DFT results

Within r2SCAN meta-GGA, AlP (F-43m) at a substitutional Ge doping level of 3.8×10²⁰ cm⁻³ (P-site dopant fraction x = 1.56%) (neutral impurities periodically arranged on sites of 3m symmetry, undoped crystal's r2SCAN cell dimensions, no spin-orbit interaction) (remark: not checked against measurements; another form is close in energy, and other methods may prefer it; the valence band edge is ill-defined) is found to have a theoretical mean energy of the lowest minority-spin Ge p level in the gap (above the valence band edge) of 0.10 eV, a theoretical bottom of the lowest minority-spin Ge p level in the gap (above the valence band edge) of 0.00 eV, a theoretical top of the lowest minority-spin Ge p level in the gap (above the valence band edge) of 0.28 eV, a filling of the lowest minority-spin Ge p level in the gap of 100 % and a share on Ge of the lowest minority-spin Ge p level in the gap of 28 %.